[PBEsol] ZnMgSiO₄ in I2₁2₁2₁, uniaxially strained by +1% along [010]: longest Si bond length in the first coordination shell = 1.651 Å, average strain perpendicular to the loading direction = -0.336 %
[PBE] Ni₃CoGe₂Si₂ in Pm, ε_biax = -0.8% in the (010) plane: longest Si bond length in the first coordination shell = 2.796 Å, strain along the (010) plane normal = 1.288 %
[PBEsol] ScNbSi2 in Pmn21, +2.4% biaxial strain in the (010) plane: longest Si bond length in the first coordination shell = 2.921 Å, strain along the (010) plane normal = -1.891 %
[PBEsol] ordered Ge₀.₈Si₀.₂ in Imma, ε_biax = +3% in the (001) plane: longest Si bond length in the first coordination shell = 2.444 Å, strain along the (001) plane normal = -2.397 %
[r2SCAN] CoPdNi2Si8 in Cm, at 6 GPa: longest Si bond length in the first coordination shell = 2.912 Å, relative volume change = -3.298 %
[PBEsol] PbSiGe₂ in Pmm2: longest Si bond length in the first coordination shell = 2.637 Å
[r2SCAN] B27 titanium monosilicide, uniaxially strained by -1% along [001]: longest Si bond length in the first coordination shell = 2.746 Å, average strain perpendicular to the loading direction = 0.224 %
[PBEsol] SnGe₂SiO₈ in Immm, uniaxially strained by +1.5% along [001]: longest Si bond length in the first coordination shell = 2.002 Å, average strain perpendicular to the loading direction = -0.133 %